Calculated properties

Task: estimate the RPBE//r²SCAN+rVV10 result for the reaction O-H* + Ga(NMe2)3 → O-Ga(NMe2)2* + HNMe2 (first ligand exchange) on α-Al2O3(0001) hydroxylated to 15.3 bridging OH/nm² (cell area 1.37 nm²) (remark: not checked against measurements).
Answer: binding energy of the reactant to the surface (negative if bound) 0.55 eV and energy of the separated products relative to the separated reactants for the best site identified -0.33 eV

Task: estimate the HSE06//r²SCAN+rVV10 result for GaN(10-10), with one NH2 on each top Ga and one H on each top N, after replacing 2.0 NH2 per nm² by Br (0.99 nm² cell).
Answer: VBM of the upper half of the slab vs. vacuum -6.69 eV and E_CBM − E_vac for the slab's top half -2.98 eV

Q: What does r²SCAN+rVV10 give for the reaction Ge2H6(g) + Cl* → GeH3* + GeH3Cl(g) (exchange with a surface group; the two bonds swap partners) at a surface Ge atom on (110) face of germanium capped with chlorine atoms (1.36 nm² supercell) (remark: includes the strain of a crowded layer; other bonds change too; the saddle covers only a later part of the step)?
A: The ΔE_ZPE of the intrinsic activation barrier (adsorbed state → TS) is 0.03 eV and the ZPE contribution to the saddle-point energy relative to the separated reactants is 0.04 eV.

Task: estimate the HSE06 result for the (Nb_{Zr}–Sr_{Zr}) defect complex in monoclinic ZrO2 in No. 14 (charge -2, spin 1/2, about C1 symmetry, nucleus: Zr with 7 O at 2.06 to 2.27 Å, 3.41 Å from the atom with the most spin) (remark: hardly checked against measurements for such a metal; the isotropic part is numerically unsure by about 3 MHz; the isotropic part lacks core polarization).
Answer: smallest-magnitude principal value of the ⁹¹Zr hyperfine tensor -8.74 MHz, ⁹¹Zr hyperfine interaction tensor eigenvalue of second-largest magnitude -9.60 MHz and ⁹¹Zr hyperfine interaction tensor eigenvalue of greatest magnitude -10.5 MHz

Task: estimate the r²SCAN on HSE06 geometries result for the Mo_{i} defect in 4H-SiC (4H polytype, charge +3, spin 3/2, about C3v symmetry, nucleus: Si with 4 C at 1.88 to 1.91 Å, 3.69 Å from the atom with the most spin, mean of 3 alike) (remark: the ground state is unsure; the isotropic part lacks core polarization).
Answer: ²⁹Si Fermi contact term -3.20 MHz and silicon-29 dipolar hyperfine coupling constant (A∥ − A_iso)/2 -0.61 MHz

Q: What does r²SCAN on r²SCAN+rVV10 geometries give for the reaction Si-CH3 + HBr → Si-Br + CH4 of one molecule with one Si-CH3 bond in porous organosilicate glass (SiCOH) with two methyl groups to three Si (modelled as Si27C18O45H54) (at one 1.84 Å bond picked for a low product, with the attacked Si bonded to 3 O and 1 C, and the leaving C to 3 H and 1 Si at angles of 110°, 111° and 111° to the bond) (remark: the same calculation in r2SCAN+rVV10 missed its lab check on reaction energies; the glass is a bond-switching model)?
A: The energy change on reaction (starting from the free gas and the empty glass, by-product lost to the gas phase, negative if energetically favoured) is -1.04 eV.

Task: estimate the r²SCAN+rVV10 result for a tetragonal P4mm PbZr0.5Ti0.5O3(001) slab between two TiN(001) contacts held at the same potential (17 cation planes thick, ending in PbO, ordered alloy, rock-salt TiN strained to fit the film, abrupt single-domain model, planes counted from the interface that the polarization points away from) (remark: not checked against measurements; the electrode is strained by up to 5.5%).
Answer: average Bader charge of the cations in cation plane 13 1.40 e, average Bader charge of the cations in cation plane 14 2.45 e, average Bader charge of the cations in cation plane 15 1.39 e, average Bader charge of the cations in cation plane 16 2.45 e and average Bader charge of the cations in cation plane 17 0.77 e

Task: estimate the DD-PBE0 result for H interstitial in an amorphous In-W mixed oxide (In:W = 5:1 by moles of metal) (E_F = E_CBM, μ = ½E(H2)) (remark: a learned potential made the glass; the activation energy is too high, to judge by measurements on In-Ga-Zn oxides).
Answer: standard deviation across samples of the minimum formation energy plus long-range diffusion barrier, charge +1 0.12 eV